First-principles data

scission of surface-bound SiCl(CH₃)₂ into surface-bound SiClCH₃ and CH₃ on Ru(0001) by optB88-vdW//rev-vdW-DF2 (remark: not checked against measurements) => ΔEr (each adsorbed species calculated separately) -0.30 eV